TiRb₂F₈ in C2/m, monoclinic; DFT-HSE06; calculated smallest direct gap: 5.52 eV; calculated band gap in the presence of spin-orbit coupling: 5.49 eV
RuXeF₇ in P2₁/c, monoclinic; DFT-HSE06; calculated smallest direct gap: 3.59 eV
Pb2MnI6 in P-31m; DFT-HSE06; calculated smallest direct gap: 3.24 eV; calculated band gap in the presence of spin-orbit coupling: 2.54 eV
Al₃CoO₆ in R3, rhombohedral; r2SCAN+U; calculated smallest direct gap: 3.40 eV
C₁₉H₁₇NO₂ in P1̄, triclinic; r2SCAN+rVV10; calculated smallest direct gap: 3.66 eV
Fe₂PoBr₈ in C2/m, monoclinic; DFT-HSE06; calculated smallest direct gap: 2.28 eV; calculated band gap in the presence of spin-orbit coupling: 1.40 eV
SnTc(PO4)2 in C2/m; DFT-HSE06; calculated smallest direct gap: 3.19 eV
C14H4O6 in P21/c; DFT-HSE06; calculated smallest direct gap: 2.50 eV; calculated band gap in the presence of spin-orbit coupling: 2.48 eV
Rb8ZrMo6O24 in C2/m; DFT-HSE06; calculated smallest direct gap: 5.48 eV; calculated band gap in the presence of spin-orbit coupling: 5.46 eV
Fe₄O₅F₃ in P1, triclinic; DFT-HSE06; calculated smallest direct gap: 1.81 eV
TiRb₂TeO₆ in R3, rhombohedral; DFT-r2SCAN; calculated smallest direct gap: 2.73 eV; calculated band gap in the presence of spin-orbit coupling: 2.73 eV
RuHgKCl₆ in P312, trigonal; DFT-HSE06; calculated smallest direct gap: 1.86 eV